Computed values

DFT-HSE06 predicts that ZnLaPO (space group R3̄m) (uniaxial [112̄0] strain of -4.5%) has a min. optical phonon freq. at Γ (imag. as negative) of 77.93 1/cm.
PET-OMat-S (machine-learned potential) predicts that Ti₂YGe₂ (space group I4/mmm) has a min. optical phonon freq. at Γ (imag. as negative) of 127.7 1/cm.
DFT-HSE06 predicts that HfIrCu (space group Cmcm) has a min. optical phonon freq. at Γ (imag. as negative) of 83.38 1/cm.
DFT-HSE06 predicts that AlGa₃BP₅ (space group R3m) (uniaxial [112̄0] strain of -2.25%) has a min. optical phonon freq. at Γ (imag. as negative) of 63.78 1/cm.
DFT-HSE06 predicts that B2Al4Sb5As (space group P3m1) has a min. optical phonon freq. at Γ (imag. as negative) of 38.11 1/cm.
HSE06+D3 gives selenium dioxide (space group Pmc2₁) a min. optical phonon freq. at Γ (imag. as negative) of 34.74 1/cm.
DFT-PBEsol gives GaPt₂Mg₄Si (space group P6̄m2) a min. optical phonon freq. at Γ (imag. as negative) of 71.17 1/cm, a phonon contribution to the basal-plane electrical resistivity at 300 K of 5.211 μΩ·cm, a phonon-limited electrical resistivity ρ_c at 300 K of 129.8 μΩ·cm, a λ of 0.170 and a conduction-electron mean free path at 300 K of 26.17 nm.
DFT-r2SCAN predicts that KTaF6 (space group Fm-3m) (remark: doubtful: two programs disagree under PBEsol) has a min. optical phonon freq. at Γ (imag. as negative) of 14.78 1/cm.
optPBE-vdW predicts that AgLaN (space group P4/nmm) has a min. optical phonon freq. at Γ (imag. as negative) of 72.25 1/cm.
PET-OMAD-S (machine-learned potential) predicts that ordered AlP₀.₂₅As₀.₇₅ (space group R3m) has a min. optical phonon freq. at Γ (imag. as negative) of 55.62 1/cm, a mean κ_lat (T = 300 K) of 43.39 W m⁻¹ K⁻¹, a κ_lat ⊥ c at 300 K of 49.02 W m⁻¹ K⁻¹ and an orientation-averaged phonon thermal conductivity at 300 K for isotopically pure material of 43.39 W m⁻¹ K⁻¹.
PET-OMat-S (machine-learned potential) gives ZrNa₂Li₂S₃Se (space group P1) a min. optical phonon freq. at Γ (imag. as negative) of 45.99 1/cm.
DFT-r2SCAN predicts that Hg₇MgSSe₇ (space group P3m1) (lattice fixed to that of MgCd₇SSe₇) has a min. optical phonon freq. at Γ (imag. as negative) of 12.53 1/cm.
DFT-HSE06 gives Ta6MoRh (space group Cmmm) a min. optical phonon freq. at Γ (imag. as negative) of 108.9 1/cm.
r2SCAN+D3(BJ) gives TiZrSe₂Te₂ (space group P3m1) (uniaxial [112̄0] strain of +1%) a min. optical phonon freq. at Γ (imag. as negative) of 24.22 1/cm.
DFT-r2SCAN gives SnAgSb (space group F4̄3m) (uniaxial [001] strain of +2.25%) (remark: doubtful) a min. optical phonon freq. at Γ (imag. as negative) of 23.11 1/cm.
PET-OMat-S (machine-learned potential) predicts that Y2Cu2Sn (space group Cmmm) has a min. optical phonon freq. at Γ (imag. as negative) of 82.35 1/cm.
PET-OMAD-S (machine-learned potential) gives TaHfSi2P2 (space group P4mm) a min. optical phonon freq. at Γ (imag. as negative) of 102.4 1/cm.
non-SCC DFTB (tight binding) predicts that Si₅C₃ (space group R3m) (+2% strain along [0001], no Poisson relaxation) (remark: doubtful: it relaxed to a cell whose proportions differ from the given one's by over 8%) has a min. optical phonon freq. at Γ (imag. as negative) of 123.2 1/cm.
SevenNet-0 (machine-learned potential) predicts that In₂Ni₃Te₂ (space group R3̄m) has a min. optical phonon freq. at Γ (imag. as negative) of -39.68 1/cm.
DFT-r2SCAN gives ordered AlSb₀.₂As₀.₈ (space group Immm) a min. optical phonon freq. at Γ (imag. as negative) of 49.09 1/cm.
DFT-HSE06 predicts that AuSr₂ (space group Pnnm) (-1.2% (010) biaxial strain) has a min. optical phonon freq. at Γ (imag. as negative) of 40.00 1/cm.
PET-OMat-S (machine-learned potential) gives CoPdCu2N (space group P4/mmm) (-4.5% biaxial strain in the (001) plane) a min. optical phonon freq. at Γ (imag. as negative) of 137.3 1/cm.
optB86b-vdW gives CuV₃N (space group Pm3̄m) a min. optical phonon freq. at Γ (imag. as negative) of 172.3 1/cm.
DFT-r2SCAN predicts that Na3AuSe2 (space group R-3c) has a min. optical phonon freq. at Γ (imag. as negative) of 50.60 1/cm, an average electronic part of the relative permittivity of 4.420, an isotropically averaged refractive index n(λ → ∞) of 2.103 and an extraordinary minus ordinary refractive index of 0.487.